Simulation summary

r2SCAN predicts that Ni3Cu2P8 (space group P-1, triclinic) has a total magnetic moment per atom of 0.0 μB per atom.

HSE06 predicts that Sc2PtAuSnSb (space group Pmm2, orthorhombic) has a total magnetic moment per atom of 0.0 μB per atom.

r2SCAN predicts that Rb3Ag (space group P21/m, monoclinic) has a total magnetic moment per atom of 0.0 μB per atom.

r2SCAN+rVV10 gives SrPtH3 (space group C2/c, monoclinic) a total magnetic moment per atom of 0.0 μB per atom.

r2SCAN+U predicts that Ni4TaNb3Sb4O24 (space group P2, monoclinic) has a total magnetic moment per atom of 0.0 μB per atom.

r2SCAN gives MnGeN2 (space group Pna21, orthorhombic) a total magnetic moment per atom of 0.0 μB per atom.

HSE06 gives BiThNSe2 (space group P4/nmm) a total magnetic moment per atom of 0.0 μB per atom.

r2SCAN predicts that Sc4TiN5 (space group I4/m, tetragonal) has a total magnetic moment per atom of 0.0 μB per atom.

r2SCAN gives La8BiP6S (space group Fm-3m, cubic) a total magnetic moment per atom of 0.0 μB per atom.

PBEsol gives Ba2CeTiO6 (space group Fm-3m, cubic) a total magnetic moment per atom of 0.0 μB per atom.

r2SCAN+U predicts that TiVO3 (space group R32) has a total magnetic moment per atom of 0.0 μB per atom.

r2SCAN predicts that Os2ZrSn (space group Fm-3m, cubic) has a total magnetic moment per atom of 0.0 μB per atom.

HSE06 gives MnGa4As4Se (space group R3m, rhombohedral) a total magnetic moment per atom of 0.0 μB per atom.

r2SCAN+rVV10 predicts that NaMgSb (space group P4/nmm, tetragonal) has a total magnetic moment per atom of 0.0 μB per atom.

r2SCAN predicts that BaC18H (space group P-6, hexagonal) has a total magnetic moment per atom of 0.0 μB per atom.

r2SCAN+rVV10 predicts that Ag2CdSiTe3S (space group Cm, monoclinic) has a total magnetic moment per atom of 0.0 μB per atom.

r2SCAN gives Pt6SbS11 (space group P2/m, monoclinic) a total magnetic moment per atom of 0.0 μB per atom.

r2SCAN gives Ti2RuO6 (space group P42/mnm, tetragonal) a total magnetic moment per atom of 0.0 μB per atom.

HSE06 predicts that cubic KTaO3 has a total magnetic moment per atom of 0.0 μB per atom.

r2SCAN predicts that Cu8Zn3GeS12 (space group Cm, monoclinic) has a total magnetic moment per atom of 0.0 μB per atom.

HSE06 gives ZnGa2GeN4 (space group Pmn21) a total magnetic moment per atom of 0.0 μB per atom.

r2SCAN+rVV10 gives Li4YMgP3 (space group R3m, rhombohedral) a total magnetic moment per atom of 0.0 μB per atom.

r2SCAN gives NaLaSn6 (space group Fm-3m, cubic) a total magnetic moment per atom of 0.0 μB per atom.

PBEsol gives LuHfZnGa3Al10 (space group P4mm, tetragonal) a total magnetic moment per atom of 0.0 μB per atom.

r2SCAN gives LiZn14Pd4AlO20 (space group P-42m, tetragonal) a total magnetic moment per atom of 0.0 μB per atom.

r2SCAN predicts that In4Se5 (space group I4/m, tetragonal) has a total magnetic moment per atom of 0.0 μB per atom.

r2SCAN predicts that NbCu3 (space group P4/nmm, tetragonal) has a total magnetic moment per atom of 0.0 μB per atom.

r2SCAN predicts that Ta3Ge (space group I-4, tetragonal) has a total magnetic moment per atom of 0.0 μB per atom.

r2SCAN predicts that CaMg2N2 (space group P-3m1, trigonal) has a total magnetic moment per atom of 0.0 μB per atom.

r2SCAN gives Zr5AlGe2N (space group Cmcm, orthorhombic) a total magnetic moment per atom of 0.0 μB per atom.

r2SCAN+U gives Rh11VO18 (space group Pc, monoclinic) a total magnetic moment per atom of 0.0 μB per atom.

r2SCAN+rVV10 predicts that Na2ScIn3Te6 (space group I4/mcm, tetragonal) has a total magnetic moment per atom of 0.0 μB per atom.